| Compound | Space group | Case | Method | Remark | Heat of formation [eV per atom] | measured |
|---|---|---|---|---|---|---|
| WNbTe₄ | P2₁/m | - | DFT-LDA | doubtful: it includes the strain energy of another functional's geometry | -0.25 | - |
| Sr₃NbHf₂O₉ | P4/mmm | - | DFT (PBE) | - | -3.19 | - |
| HfZr3Si4 | Pmm2 | - | DFT (PBEsol) | - | -0.63 | - |
| LiTiO₃ | P4mm | - | r2SCAN+rVV10 | - | -2.47 | - |
| L12 MnPd3 | Pm-3m | - | DFT (PBEsol) | - | -0.17 | - |
| HfCoPdSi₂ | Cmme | - | DFT (r2SCAN) | - | -0.68 | - |
| BaTiO₂Te | I4mm | - | DFT (PBEsol) | - | -2.20 | - |
| InGaO3 | R3c | - | SevenNet-0 (machine-learned potential) | - | -1.70 | - |
| DyBi₂O₄Cl | P4/mmm | - | DFT (PBE) | - | -1.99 | - |
| SrGa₂TiO₆ | R32 | - | AM05 | doubtful: it includes the strain energy of another functional's geometry | -2.27 | - |
| 2H-tungsten ditelluride | P6₃/mmc | - | r2SCAN+rVV10 | - | -0.08 | WTe2 (Pmn21): formation enthalpy = -38 kJ/mol (single crystal, 298.15 K, fluorine combustion calorimetry) |
| Ca₂VPtO₆ | C2/m | - | DFT (PBEsol) | - | -2.23 | - |
| Ce2ZrO6 | P-3m1 | - | optB88-vdW | doubtful: it includes the strain energy of another functional's geometry | -3.73 | - |
| Ni₆PbSb | P4/mmm | - | vdW-DF2 | doubtful: it includes the strain energy of another functional's geometry | 0.31 | - |
| Hf3SnO8 | P4/mmm | - | DFT (r2SCAN) | - | -3.18 | - |
| WHfV₂O₈ | Cmmm | - | DFT (r2SCAN) | doubtful: it includes the strain energy of another functional's geometry | -2.81 | - |
| Nb₂CrFe | P4/mmm | - | DFT (PBEsol) | - | -0.05 | - |
| Ga₃AlPAs₃ | Pm | - | MS2 | doubtful: it includes the strain energy of another functional's geometry | -0.44 | - |
| Ti3TaCo8 | R3m | - | DFT (PBEsol) | - | -0.33 | - |
| In₄Al₂N₅P | P3m1 | - | MACE-MPA-0 (machine-learned potential) | - | -0.29 | - |
| Ge₅Si₇ | P3m1 | - | SCAN | doubtful: it includes the strain energy of another functional's geometry | 0.04 | - |
| PbTi₂ZrS₆ | P4/mmm | - | DFT (PBE) | - | -0.79 | - |
| NiCoIn | P6₃/mmc | - | DFT (PBE) | - | 0.19 | - |
| Hf₂Ge₂PI | P4mm | - | PET-OMat-S (machine-learned potential) | - | -0.53 | - |
| Fe₉Pt₂Co | P4/mmm | - | DFT (PBEsol) | doubtful: it includes the strain energy of another functional's geometry | -0.01 | - |
| SbTaC₂ | P6₃mc | - | DFT (r2SCAN) | - | 0.54 | - |
| Na₃Bi₂ | C2/c | - | PET-OMAD-S (machine-learned potential) | - | -0.30 | - |
| ZrSeTe | - | sheet | PET-OMat-S (machine-learned potential) | - | -1.12 | - |
| Mo₇CrN₈ | Cm | - | DFT (PBE) | - | -0.40 | - |
| NiCu₃TlAs₁₀ | R3m | - | DFT (PBE) | - | 0.05 | - |
| In₂AlPAs₂ | P3m1 | - | PW91 | doubtful: it includes the strain energy of another functional's geometry | -0.32 | - |
| Cu₂ScGaO₄ | P312 | - | WC | doubtful: it includes the strain energy of another functional's geometry | -1.89 | - |